Within r²SCAN+rVV10, tetragonal Pb₄MgS₃Se₂ (I4mm, #107) is found to have a formation energy from the elements of -0.84 eV per atom.

Within r²SCAN, VPd2Au (P4/mmm) (-0.75% uniaxial strain along [100]) is found to have a lowest optical phonon frequency at Γ (imaginary shown as negative) of 68.82 cm-1.